TiIrMgAl (space group F-43m)
functional: PET-OMat-S (machine-learned potential)
ΔE_f: -0.6 eV per atom

Cs2HgSnS4 (space group C2)
functional: PET-OMat-S (machine-learned potential)
ΔE_f: -0.8 eV per atom

ordered Ge0.4375Sn0.5625 (space group P3m1)
functional: N12
ΔE_f: 0.1 eV per atom

Ta4Zr2C3 (space group P31m)
functional: DFT-HSE06
ΔE_f: -0.7 eV per atom

LaAg2Ga2 (space group I4/mmm)
functional: DFT-PBEsol
ΔE_f: -0.4 eV per atom

In3AlGa2P5Bi (space group Cm)
functional: optB86b-vdW
remark: doubtful: it includes the strain energy of another functional's geometry
ΔE_f: -0.2 eV per atom

CoSc3N (space group Pm-3m)
functional: PET-OMat-S (machine-learned potential)
ΔE_f: -0.7 eV per atom

ScCo2ZnGe2 (space group P-3m1)
functional: TPSS
remark: doubtful: it includes the strain energy of another functional's geometry
ΔE_f: -0.4 eV per atom